Computed values

With DFT (PBEsol), we obtain for Ba2CaTaO6 (C2/m) a density of electronic states g(E) within roughly 0.4 eV on either side of the Fermi level of 0.888 states/eV per atom.
Calculations on cubic MgPtNiAl (110) (F$\bar{4}$3m, #216) (d$_{slab}$ = 12.8 Å) with hybrid DFT (HSE06) (remark: doubtful: it includes the strain energy of another functional's geometry) yield a specific surface energy of 1.30 J/m^2.
With hybrid DFT (HSE06), we obtain for VCuGa2 (P4/mmm) a density of electronic states g(E) within roughly 0.4 eV on either side of the Fermi level of 0.227 states/eV per atom.
With hybrid DFT (HSE06), we obtain for a neutral La-on-Sc antisite (site 2 of 2) in LaYSc6 (P-6m2) (24-atom cell, from the pure elements) (remark: doubtful: it includes the strain energy of another functional's geometry) an E$_f$ of 0.04 eV.
Calculations on orthorhombic Fr$_2$GeAs$_2$ (Ibam, #72) with DFT (r2SCAN) yield a computed direct gap E$_g$,dir of 1.254 eV.
Calculations on tetragonal CoTi$_2$Si$_2$ (100) (P4/mbm, #127) (d$_{slab}$ = 11.8 Å) with HSEsol yield an E$_{vac}$ − E$_F$ of 4.06 eV.
Calculations on a neutral Ge vacancy (VGe) in hexagonal Fe$_6$BGe$_2$ (P$\bar{6}$2m, #189) (27-atom cell, chemical potentials of the pure elements) with PET-OMat-S (machine-learned potential) yield an E$_f$ of 1.68 eV.
Calculations on monoclinic SrV$_3$O$_8$ (100) (C2/m, #12) (d$_{slab}$ = 8.6 Å) with r2SCAN+rVV10 yield a highest spin moment of any atom of 0.597 μB.
Calculations on a Pd-for-Nb substitution (PdNb) in D022 NbAl$_3$ (substitution level 1/9) with MS2 (remark: doubtful: it includes the strain energy of another functional's geometry) yield a substitution energy of 0.72 eV.
With hybrid DFT (HSE06), we obtain for tetragonal Hf$_9$In$_2$Ga$_{25}$ (I4/mmm, #139) (long dopant–dopant distance) a density of electronic states g(E) within roughly 0.4 eV on either side of the Fermi level of 0.218 states/eV per atom.
Calculations on monoclinic CoNi$_2$Si$_6$ (100) (C2/m, #12) (d$_{slab}$ = 7.6 Å) with DFT (PBEsol) yield a density of electronic states g(E) within roughly 0.2 eV on either side of the Fermi level of 0.268 states/eV per atom.
With hybrid DFT (HSE06), we obtain for tetragonal ordered In$_{0.6}$Ga$_{0.4}$Te (110) (I4/mmm, #139) (d$_{slab}$ = 9.1 Å) an E$_{vac}$ − E$_F$ of 4.69 eV.
Calculations on an In-for-Al substitution (InAl) (site 2 of 2) in tetragonal NbPt$_{12}$Al$_3$ (P4/mmm, #123) (substitution level 1/6) with DFT (PBEsol) yield a substitution energy of 1.33 eV.
Calculations on neutral Ni on the B site (NiB) in tetragonal HfNi$_2$B$_2$ (I4/mmm, #139) (simulation box of 25 atoms) with hybrid DFT (HSE06) yield a density of electronic states g(E) within roughly 0.4 eV on either side of the Fermi level of 0.399 states/eV per atom.
With DFT (r2SCAN), we obtain for a neutral Sc vacancy (VSc) (site 3 of 3) in triclinic Sc$_3$PTe (P$\bar{1}$, #2) (simulation box of 30 atoms) a density of electronic states g(E) within roughly 0.4 eV on either side of the Fermi level of 0.763 states/eV per atom.
With hybrid DFT (HSE06), we obtain for rhombohedral YScAl$_2$N$_4$ (11$\bar{2}$0) (R3m, #160) (d$_{slab}$ = 6.2 Å) a specific surface energy of 2.03 J/m^2.